## CaAg2Se2 (P-3m1), (11-20) surface, 6.4 Å film
r2SCAN results
electron affinity: 3.5 eV

## NaPSe3 (C2/m), (010)-oriented surface, 7.7 Å thick film
TASK results
electron affinity: 2.8 eV

## GaTaOCl4, Br at the Cl position (Br_Cl) in a sheet, 1/16 substitution
PBEsol results
electron affinity: 5.0 eV

## TiLaO3 (C2/m), (001)-oriented surface, 11.7 Å thick film
PBEsol results
electron affinity: 2.5 eV